First-principles data

Task: estimate the HSE06 (relaxed in HSE06) result for molecular O$_2$ at an interstitial site in a-In-Ga-O (In:Ga atomic ratio 1:2) (relative to gas-phase O$_2$ with the Fermi level at the bottom of the conduction band, in the configuration beside a void that for defect charge 0 is triplet O$_2$, one oxygen atom bonded to indium at 2.61 Å and the other to no metal) (remark: a learned potential made the glass; not checked against measurements, and a related check on crystals missed; without dispersion; one site in one model).
Answer: formation energy (charge 0) 0.98 eV, formation energy (charge -1) 0.19 eV and formation energy (charge -2) -0.43 eV

Task: estimate the HSE06-D3(BJ)//r2SCAN+rVV10 result for the reaction Ru(tmm)(CO)3 → Ru(tmm)(CO)2* + CO (Ru(tmm)(CO)3 = tricarbonyl(trimethylenemethane)ruthenium) at a full inhibitor layer of (dimethylamino)trimethylsilane (bound by SiMe3(NMe2) + H* → SiC3H9* + C2H7N; 2.8 per nm²) on Cu native-oxide surrogate, Cu$_2$O(100) with 5.6 bridging OH per square nanometer (in-plane cell area 1.43 nm²) (remark: not checked against measurements; from a constrained structure, not a true saddle).
Answer: transition-state energy (relative to the separated reactants) 3.44 eV, activation barrier (from the adsorbed state) 3.82 eV and shift of the transition-state energy by the inhibitor (inhibited less uninhibited surface, each at its best site) 2.42 eV

Task: estimate the ωB97M-V//ωB97X-D3(BJ) result for loss of F⁻ from gaseous NbF$_2$Cl⁻ to give NbFCl (remark: not checked against measurements; a ground state's spin is unsure).
Answer: dissociation energy at 0 K 3.88 eV

Q: What does r²SCAN give for H bound to the Ti vacancy in tetragonal Ti$_2$N (P4$_2$/mnm) (3 Ti and 1 N around the hydrogen atom)?
A: The vibrational energy ħω of H in the fixed host (lowest of three modes) is 78 meV, the vibrational energy ħω of H in the fixed host (middle of three modes) is 94 meV and the vibrational energy ħω of H in the fixed host (highest of three modes) is 183 meV.

Q: What does r2SCAN+rVV10//rev-vdW-DF2 give for scission of surface-bound Ir(CH$_2$CHCH$_2$)(CO) into surface-bound Ir(CH$_2$CHCH$_2$) and CO on Ir(211) (remark: the same calculation in rev-vdW-DF2 missed its lab check)?
A: The activation barrier from the adsorbed reactant is 0.63 eV.

Task: estimate the r²SCAN result for ZnO (space group P63mc) doped with 2.6×10²¹ cm⁻³ Sn (6.25% of the Zn sublattice) (neutral dopants on a regular lattice, r2SCAN cell of the dopant-free crystal, SOC off) (remark: not checked against measurements).
Answer: shift of the valence band edge on doping (aligned at the host's cores) 0.067 eV, spectral weight kept by the valence band edge 75 % and share of the valence band edge on Sn 0.0 %

Task: estimate the r2SCAN+rVV10 result for the reaction Si-N + H2 → Si-H + H-N of one molecule with one Si-N bond in a-SiN:H with 20 at.% H (Si$_{44}$N$_{62}$H$_{26}$ model) (for one representative 1.71 Å Si–N bond, attacked Si coordinated by 4 N, leaving N by 3 Si, at 111° and 131° to the breaking bond) (remark: the glass is a bond-switching model; the attacked bond doesn't fully break).
Answer: zero-point correction to the reaction energy (from the free gas and the empty glass) 0.29 eV

Q: What does HSE give for hydrogen interstitial (H_i) in amorphous Ga-Zn oxide with Ga:Zn = 2:1 (N = 6 sites, environment 1 Ga + 1 Zn, mean) (remark: a learned potential made the glass; not checked against measurements)?
A: The lowest single-hop barrier (charge -1, from H on metal to a hydroxyl) is 1.37 eV.

Task: estimate the rev-vdW-DF2//r2SCAN+rVV10 result for the reaction CH3O3S* → CH3O2S* + O* at a full inhibitor layer of methanesulfonic acid (bound by MeSO3H → CH3SO3* + ½ H2; 5.4 per nm²) on bare Cu(111) (1.48 nm² cell) (remark: r2SCAN+rVV10 missed its lab check on layers' densities and losses; other bonds change too; the initial surface has a lower form).
Answer: activation barrier 1.47 eV

Task: estimate the DD-RSH-CAM result for the Pb$_\text{Al}$ defect in α-Al$_2$O$_3$.
Answer: distance from the Pb atom to its nearest neighbour, O (charge +1) 2.01 Å, displacement of the Pb atom from the lattice site (charge +1) 0.15 Å, distance from the Pb atom to its nearest neighbour, O (charge 0) 2.09 Å, displacement of the Pb atom from the lattice site (charge 0) 0.32 Å, distance from the Pb atom to its nearest neighbour, O (charge -1) 2.17 Å and displacement of the Pb atom from the lattice site (charge -1) 0.46 Å

Task: estimate the r²SCAN result for near-interface Al_Ga with added F in a-SiO$_2$/a-InGaZnO$_4$ (model 2) (depth in a-InGaZnO$_4$ = 6.4 Å, relative to interface 1) (remark: one site in one model; includes a wider rearrangement of the stack; its depth differs with its charge; not checked against measurements).
Answer: binding energy (positive if bound) relative to interstitial F 7.0 Å into the amorphous InGaZnO4 (Fermi level at the VBM of amorphous InGaZnO4) 0.22 eV

Q: What does rev-vdW-DF2 give for the decomposition of chemisorbed or physisorbed Ti(NH)I$_4$ to surface-bound Ti(NH)I$_3$ and I on N/Ti-terminated TiN(100) (remark: this method missed its lab check; the barrier may be too low, as DFT didn't follow the whole path)?
A: The activation barrier from the adsorbed reactant is 0.24 eV.

Task: estimate the CCSD(T)//ωB97X-D3(BJ) result for the gas-phase dissociative electron attachment e⁻ + CuCl(SMe2) → Cu(SMe2)⁻ (as loosely held pieces) + Cl (remark: not checked against measurements; a ground state's spin is unsure).
Answer: thermochemical threshold energy at 0 K 4.14 eV

Task: estimate the RPBE//rev-vdW-DF2 result for the reaction Ru(CO)3* → Ru(CO)2* + CO* on Ru/Si-terminated CsCl-type RuSi(110).
Answer: activation barrier from the adsorbed reactant 0.46 eV

Q: What does r2SCAN-D4//ωB97X-D3(BJ) give for gas-phase negative ion formation via e⁻ + PFCl$_2$ → PFCl + Cl⁻ (remark: not checked against measurements)?
A: The thermochemical threshold energy at 0 K is -0.12 eV.

Q: What does B3LYP-D4/C-PCM with 12 explicit outer waters give for aqueous [Co(H3SiO4)(H2O)5]⁺ (octahedral, quartet, ligand bound by 1 O, protonated at O ×3; ligand, in any protonation state: silicate)?
A: The mean bond length from Co to the ligand's O is 2.032 Å, the mean bond length from Co to water is 2.166 Å, the number of hydrogen bonds donated to the outer waters is 10 and the number of hydrogen bonds accepted from the outer waters is 5.

Task: estimate the r2SCAN-D4//ωB97X-D3(BJ) result for gaseous HfF(NH3)⁺ (singlet, cation of: amminefluorohafnium).
Answer: electronic energy of the triplet relative to the singlet 0.11 eV

Task: estimate the r²SCAN result for the V$_\text{C}$-V$_\text{C}$ complex in 4H-SiC (4H polytype, charge 0, on the C site with 4 Si at 1.89 Å, atom: Si with 3 C at 1.85 to 1.87 Å, 2.0 Å from the defect) (remark: the vacancy's electrons may be shared out unevenly).
Answer: Bader charge of Si (ground state) 2.21 e and change in the Bader charge of Si (from the perfect crystal) -0.53 e

Task: estimate the ωB97M-V//ωB97X-D3(BJ) result for gaseous CrO2Cl.
Answer: ground-state spin multiplicity 2

Task: estimate the r2SCAN+rVV10 result for Sr$_2$TiO$_4$ in the Ruddlesden-Popper structure with 1 substitutional Ba on the Sr sublattice per 4-formula-unit cell (P4mm space group, no applied stress, a ≤ b in the frame of the ideal RP cell) (remark: not checked against measurements).
Answer: lattice constant a 3.892 Å, lattice constant b 3.892 Å, lattice constant c 12.655 Å, volume per formula unit 95.84 Å³ and mean bond angle at the anions that join octahedra 179.2 degrees

Task: estimate the PBEsol ΔSCF on r2SCAN+rVV10 geometries result for a surface Ru atom (bonded to 9 Ru, and to Zr of the adsorbate; 0.1 Å below the adsorbate-free surface's top heavy atom) beside intact adsorbed ZrCl4 on clean Ru(0001) (surface coverage 0.99 nm⁻²) (remark: its lab check passed, but had no case like this).
Answer: core-level Ru 3d5/2 binding energy (from the Fermi level, calibrated to one measured line) 279.51 eV and core-level Ru 3d5/2 binding-energy shift (relative to the substrate's own line) -0.48 eV

Task: estimate the RPBE//rev-vdW-DF2 result for F(ads) on Mo(110) predosed with O to 8.0 atoms per nm² (slab cell with a surface area of 1.12 nm²) (remark: the same calculation in rev-vdW-DF2 missed its lab check on clean surfaces).
Answer: adsorption energy (negative if bound) -4.43 eV and change in adsorption energy from the clean surface (positive if weaker) 0.19 eV

Task: estimate the transition-state theory on r2SCAN+rVV10 result for the reaction HfCp(NMe2)3 → C11H22HfN3* + H* (by C-H scission, on the surface's metal atoms; HfCp(NMe2)3 = (cyclopentadienyl)tris(dimethylamido)hafnium) on W(110), with half a layer of O in threefold hollows (2×1) (1.13 nm² cell, gas at 10 Pa) (remark: this method missed its lab check on sticking probabilities; assumes that the H is carried off; crowded by its periodic images; with estimated vibrations).
Answer: log10 of the net rate per site in s⁻¹, ignoring competing reactions (150 °C) 2.3, log10 of the net rate per site in s⁻¹, ignoring competing reactions (250 °C) 2.1, log10 of the net rate per site in s⁻¹, ignoring competing reactions (350 °C) 0.6 and log10 of the net rate per site in s⁻¹, ignoring competing reactions (450 °C) -0.4

Task: estimate the r²SCAN result for an O atom (bonded to 2 In and 1 Ga; 3.34 Å from the defect) at an O vacancy holding one H (charge -1; as H on metal; the missing O was bonded to 3 In and 1 Ga; nearest metals Ga at 2.0 Å, Ga at 2.2 Å, In at 2.3 Å, In at 2.3 Å and In at 2.9 Å) in a-InGaZnO$_4$ (remark: not checked against measurements; a learned potential made the glass; metals trap two of the electrons, and in HSE06 such forms are almost never as stable as charge +1; includes a lasting rearrangement of the glass; without the cell's charged background, about 0.2 eV higher per unit of positive charge; with the core hole its sign may differ).
Answer: initial-state O 1s binding-energy shift (relative to its element's mean in the defect-free film) -0.26 eV and initial-state O 1s binding-energy shift (relative to the same atom without the defect) 0.09 eV

Q: What does transition-state theory on HSE06-D3(BJ)//r2SCAN+rVV10 give for the reaction SiH2* → SiH* + H* (decomposition of an adsorbed fragment; the group's H moves to a surface Si atom that is two bonds from its site) bridging the two atoms of one dimer (Si and Si) on otherwise clean Si(001)-2×1 with an in-plane strain of +3.0% (in-plane supercell area 2.51 nm²) (remark: r2SCAN+rVV10 missed its lab check on barriers; a bare dimer is flat rather than buckled in some state; on this stretched face a flat dimer may be lower; the path was followed in a higher electronic state)?
A: The log10 of the rate constant of crossing the barrier in s⁻¹ (400 °C) is 4.1, the log10 of the rate constant of crossing the barrier in s⁻¹ (600 °C) is 6.1, the log10 of the rate constant of crossing the barrier in s⁻¹ (800 °C) is 7.4 and the log10 of the rate constant of crossing the barrier in s⁻¹ (1000 °C) is 8.3.

Q: What does rev-vdW-DF2 on r2SCAN+rVV10 geometries give for one Li atom on a free-standing 1H-WS$_2$ sheet with an isolated W vacancy (remark: not checked against measurements; a trap on the path costs more to leave; leaving the opening costs more)?
A: The barrier to pass through the sheet from where it lands is 0.04 eV.

Task: estimate the r2SCAN on HSE06 geometries result for the Ga$_\text{Si}$ defect in alpha-quartz SiO$_2$ (P3$_2$21) (charge +1, spin 1, about C1 symmetry, nucleus: O with 2 Si at 1.59 to 1.64 Å, 2.48 Å from the atom with the most spin) (remark: HSE06, which gave the structure, may spread the hole too far; in a test radical the isotropic part was over 25% off the all-electron value).
Answer: isotropic ¹⁷O hyperfine coupling a -6.67 MHz and axial ¹⁷O hyperfine coupling b (A∥ = a + 2b) -12.2 MHz

Q: What does detailed balance with unit sticking on rev-vdW-DF2 give for SiCl$_2$/Ti$_5$Si$_3$(0001) with mixed Si/Ti termination (remark: this method missed its lab check on binding energies; the program warned about an electronic state; some starts fell apart, so it may be short-lived)?
A: The log10 of the desorption rate constant in s⁻¹ (200 °C) is -19.8, the log10 of the desorption rate constant in s⁻¹ (300 °C) is -13.3 and the log10 of the desorption rate constant in s⁻¹ (400 °C) is -8.8.

Q: What does harmonic transition-state theory on rev-vdW-DF2 give for Ru–ligand bond scission in Ru(CH$_3$CH(CH$_2$)CH$_3$)Cl(CO)$_3$* giving RuCl(CO)$_3$* + CH$_3$CH(CH$_2$)CH$_3$* over Al-terminated RuAl(100) (remark: this method missed its lab check on barriers)?
A: The log10 of the forward rate constant in s⁻¹ (200 °C) is 8.6, the log10 of the forward rate constant in s⁻¹ (300 °C) is 9.5, the log10 of the forward rate constant in s⁻¹ (400 °C) is 10.1 and the log10 of the backward rate constant in s⁻¹ (300 °C, per site at unit coverages) is 1.7.

Task: estimate the LDA on r2SCAN geometries result for the (001) stacking fault in orthorhombic TiSi$_2$ (Fddd) (displacement vector 1/4[110], lattice parameters b < a < c) (remark: the same calculation in r2SCAN missed its lab check).
Answer: fault energy 197 mJ/m²

Q: What does harmonic transition-state theory on RPBE//rev-vdW-DF2 give for the reaction HI* + O* → OH* + I* on Ni/Si-terminated NiSi(010) (axes b < a < c)?
A: The log10 of the backward rate constant in s⁻¹ (300 °C, per site at unit coverages) is 2.7.

Q: What does B2GP-PLYP-D3(BJ)//ωB97X-D3(BJ) give for the OH⁻ + HCO fragmentation channel in DEA to gaseous HCOOH (parent molecule: formic acid) (remark: not checked against measurements)?
A: The thermochemical threshold energy at 0 K is 2.82 eV.